Simulation summary

* bare Cu(111), pyridine adsorbed, 0.88 nm² cell: r2SCAN+rVV10 nearest-neighbor distance from the molecule's N to surface Cu 2.07 angstrom, net charge of the adsorbed molecule by Bader charge analysis 0.04 e